{"compound": "monoclinic BaRh2Si9", "space_group": "C2/c", "method": "r2SCAN with spin–orbit coupling", "remark": "The undoped crystal's own electrons and holes change the coefficient by 10 μV/K or more up to 10¹⁹ per cm³ at 300 K, up to 10²⁰ at 600 K and up to 10²⁰ at 900 K, and the second set's often at heavier doping and lower temperature too. Those values hang on the gap, and on giving electrons and holes the same relaxation time. HSE06 gives these bands a gap of 0.33 eV", "ni at 300 K [per cm³]": 2e+18, "ni at 600 K [per cm³]": 2.6e+19, "ni at 900 K [per cm³]": 8.3e+19}